First-principles data

| Formula | Case | Functional | Remark | Electric quadrupole interaction constant C_Q(⁶⁷Zn) [MHz] |
|---|---|---|---|---|
| a-InGaZnO4 obtained at a quenching rate of 270 K ps⁻¹ | Zn atom (bonded to 4 O and 1 H; to 4 O without the defect; 2.02 Å from the defect) at interstitial H (charge -1; as H on metal; nearest metals Zn at 1.6 Å, Zn at 2.0 Å, In at 2.7 Å, Ga at 2.8 Å and Zn at 3.1 Å) | LAK on r²SCAN geometries | such values missed their lab check; a learned potential made the glass; usually not the lowest form at this charge; includes a lasting rearrangement of the glass | -31.8 |